ordered Ba$_{0.75}$Sr$_{0.25}$MoO$_{4}$ [P1], -0.75% biaxial strain in the (010) plane by PBEsol => directional harmonic mean hole mass ⟨1/m$_{h}$*⟩⁻¹ 3.025 mₑ, energy relative to the unstrained structure 0.616 meV atom⁻¹, average in-plane stress (tensile positive) -0.834 GPa
In2GaYN4 [Pm], +2% uniaxial strain along [001] by r2SCAN (remark: doubtful) => directional harmonic mean hole mass ⟨1/m$_{h}$*⟩⁻¹ 0.437 mₑ
ordered Ga$_{0.5}$Al$_{0.5}$Sb [Cm] by PBEsol => directional harmonic mean hole mass ⟨1/m$_{h}$*⟩⁻¹ 0.101 mₑ
HfZrS4 [P2/m], -1% biaxial strain in the (100) plane by PBEsol => directional harmonic mean hole mass ⟨1/m$_{h}$*⟩⁻¹ 0.595 mₑ
MgGeN2 [P21/c], -2% biaxial strain in the (010) plane by revTPSS => directional harmonic mean hole mass ⟨1/m$_{h}$*⟩⁻¹ 0.813 mₑ, energy relative to the unstrained structure 8.069 meV atom⁻¹, average in-plane stress (tensile positive) -3.209 GPa
manganese(II) iodide [C2/m], -0.8% uniaxial strain along [010] by rev-vdW-DF2 => directional harmonic mean hole mass ⟨1/m$_{h}$*⟩⁻¹ 0.642 mₑ, maximum spin magnetic moment on a single atom 4.292 μB, energy relative to the unstrained structure 0.308 meV atom⁻¹, σ (uniaxial, tension positive) -0.364 GPa [lab value: unstrained MnI2 (hexagonal, P-3m1): ordered moment 4.6 μB (for Mn, neutron diffraction)]
Ga$_{3}$PAs$_{2}$ [Pmm2], +3% biaxial strain in the (100) plane by GLLB-SC => directional harmonic mean hole mass ⟨1/m$_{h}$*⟩⁻¹ 0.124 mₑ
K$_{2}$Ca$_{2}$AsBi [P4mm] by PBEsol (remark: doubtful) => directional harmonic mean hole mass ⟨1/m$_{h}$*⟩⁻¹ 1.789 mₑ
Li$_{2}$CdSiTe$_{4}$ [I-4], +2.25% shear strain between [100] and [001] by PW91 => directional harmonic mean hole mass ⟨1/m$_{h}$*⟩⁻¹ 0.429 mₑ
B2O3 [R-3c], +2% biaxial strain in the (0001) plane by r2SCAN (remark: doubtful) => directional harmonic mean hole mass ⟨1/m$_{h}$*⟩⁻¹ 1.959 mₑ
cubic perovskite YAlO3 [Pm-3m] by optB88-vdW => directional harmonic mean hole mass ⟨1/m$_{h}$*⟩⁻¹ 0.754 mₑ, G$_{Hill}$ 146.2 GPa, Hill-averaged Young's modulus 356.7 GPa, C$_{11}$ 390.9 GPa, C$_{12}$ 122.6 GPa
Ba4HfZr3O12 [Im-3m], +2% biaxial strain in the (001) plane by LDA (remark: doubtful) => directional harmonic mean hole mass ⟨1/m$_{h}$*⟩⁻¹ 1.176 mₑ
Al3PAs2 [Cmc21], +1.5% uniaxial strain along [010] by RPBE => directional harmonic mean hole mass ⟨1/m$_{h}$*⟩⁻¹ 0.359 mₑ
Na$_{2}$CuGe$_{2}$O$_{6}$ [P2$_{1}$/c] by PBEsol (remark: doubtful) => directional harmonic mean hole mass ⟨1/m$_{h}$*⟩⁻¹ 9.193 mₑ
α-NaS [P-62m] by PBEsol+D3 => directional harmonic mean hole mass ⟨1/m$_{h}$*⟩⁻¹ 1.041 mₑ
ScGaAl2N4 [Pm] by PBEsol (remark: doubtful) => directional harmonic mean hole mass ⟨1/m$_{h}$*⟩⁻¹ 1.504 mₑ
Bi2InGaO6 [P-6m2], at 6 GPa by WC => directional harmonic mean hole mass ⟨1/m$_{h}$*⟩⁻¹ 1.287 mₑ
Janus SnSSe [P3m1] by PBEsol+D3 => directional harmonic mean hole mass ⟨1/m$_{h}$*⟩⁻¹ 0.549 mₑ
rubidium selenide [P6$_{3}$/mmc], at 0.5 GPa by PBE => directional harmonic mean hole mass ⟨1/m$_{h}$*⟩⁻¹ 0.611 mₑ
molybdenum diselenide, ultrathin sheet, on the lattice of MoS2 by PBE => directional harmonic mean hole mass ⟨1/m$_{h}$*⟩⁻¹ 0.782 mₑ
ordered GeS$_{0.5}$Se$_{1.5}$ [C2], +2.4% biaxial strain in the (001) plane by PBEsol (remark: doubtful) => directional harmonic mean hole mass ⟨1/m$_{h}$*⟩⁻¹ 0.482 mₑ
WMo2S6, sheet, +1.2% biaxial strain in its plane by TPSS => directional harmonic mean hole mass ⟨1/m$_{h}$*⟩⁻¹ 2.865 mₑ
antimony selenide, ultrathin sheet, +2% biaxial strain in its plane by PBEsol => directional harmonic mean hole mass ⟨1/m$_{h}$*⟩⁻¹ 0.562 mₑ
YScAl$_{2}$O$_{6}$ (yttrium scandium aluminum oxide) [Imm2] by PBEsol => directional harmonic mean hole mass ⟨1/m$_{h}$*⟩⁻¹ 1.127 mₑ
ordered BiSbSe$_{0.5}$STe$_{1.5}$, ultrathin sheet by PBE => directional harmonic mean hole mass ⟨1/m$_{h}$*⟩⁻¹ 0.295 mₑ
HgPNI$_{2}$ [Amm2], at 4 GPa by LDA => directional harmonic mean hole mass ⟨1/m$_{h}$*⟩⁻¹ 0.638 mₑ
ordered Sc$_{0.6}$In$_{0.4}$N [Immm] by PBEsol => directional harmonic mean hole mass ⟨1/m$_{h}$*⟩⁻¹ 0.451 mₑ, G$_{Hill}$ 122.2 GPa, Hill-averaged Young's modulus 304.4 GPa
ordered Pb$_{2}$AlTa$_{0.5}$Nb$_{0.5}$O$_{6}$ [I4/mmm] by PBEsol => directional harmonic mean hole mass ⟨1/m$_{h}$*⟩⁻¹ 0.465 mₑ
NaCuCl$_{2}$ (sodium copper chloride) [P3m1] by PBE+SOC (remark: doubtful) => directional harmonic mean hole mass ⟨1/m$_{h}$*⟩⁻¹ 1.476 mₑ
ordered In$_{0.5}$Al$_{0.5}$N [P3m1] by PBEsol => directional harmonic mean hole mass ⟨1/m$_{h}$*⟩⁻¹ 0.399 mₑ
ordered AgCl$_{0.5}$I$_{0.5}$ [P3m1] by GFN1-xTB (tight binding) => directional harmonic mean hole mass ⟨1/m$_{h}$*⟩⁻¹ 0.925 mₑ, G$_{Hill}$ 6.99 GPa, Hill-averaged Young's modulus 19.77 GPa, C$_{11}$ 50.11 GPa, C$_{12}$ 34.17 GPa
ordered Ge$_{0.1}$Si$_{0.9}$ [R3m], +1.5% biaxial strain in the (0001) plane by GFN1-xTB (tight binding) => directional harmonic mean hole mass ⟨1/m$_{h}$*⟩⁻¹ 0.304 mₑ, energy relative to the unstrained structure 5.355 meV atom⁻¹, average in-plane stress (tensile positive) 2.500 GPa